Simulation summary

ScInN$_2$(11$\bar{2}$0) (space group R$\bar{3}$m, no. 166), 8.2 Å thick / PBEsol (remark: doubtful: it includes the strain energy of another functional's geometry) / surface energy: 2.22 J/m^2
Sc$_4$In$_4$AlGaN$_{10}$ (space group Pm, no. 6) / PBEsol / Voigt–Reuss–Hill shear modulus: 112.0 GPa / Young's modulus (Voigt–Reuss–Hill average): 283.6 GPa / maximum zone-centre vibrational frequency of the computational cell: 633.6 cm-1 / energy relative to the composition-weighted average of Sc$_2$In$_2$AlN$_5$ and Sc$_2$In$_2$GaN$_5$ in their R3m forms: 0.727 meV per atom / direction-averaged hole mass m$_h$ (harmonic mean): 0.732 m0
monoclinic HfO2 (space group P21/c), (010) surface, 10.3 Å film / optB88-vdW (remark: doubtful: it includes the strain energy of another functional's geometry) / surface energy: 2.92 J/m^2
Cd3Zn2S5 (space group Cm) / r2SCAN+D4 / theoretical widest band gap in the vicinity of the Fermi level: 1.762 eV / theoretical energy gap between occupied and unoccupied states: 1.762 eV
TiVGeSi3 (space group C2) / PBE / D(E) averaged from about 0.2 eV below to about 0.2 eV above E$_F$: 0.337 states/eV per atom
Pt$_3$PdBi$_8$ (space group R$\bar{3}$, no. 148) / PET-OMat-S (machine-learned potential) / E$_{form}$: -0.19 eV atom⁻¹
CoRu (space group Cmcm) / optB86b-vdW / D(E) averaged from about 0.2 eV below to about 0.2 eV above E$_F$: 1.288 states/eV per atom / average Fermi velocity: 2.539 10⁵ m/s
Ta$_4$N$_5$(001) (space group I4/m, no. 87), 8.5 Å thick / r2SCAN / surface energy: 1.69 J/m^2